## monoclinic HfO2, In-Ti pair (In_Hf–Ti_Hf), charge 0, spin 1/2, about C1 symmetry, nucleus: Ti with 7 O at 1.89 to 2.27 Å, part of the defect, 2.05 Å from the atom with the most spin
HSE06 results
remark: a lower, rearranged state exists
∫(ρ↑ − ρ↓) dV over the atom's Voronoi cell: -0.034 electrons
local s-channel spin population (PAW-sphere projection): -0.002 electrons
atomic p spin population ρp (PAW sphere): -0.003 electrons
atomic d spin population ρd (PAW sphere): -0.033 electrons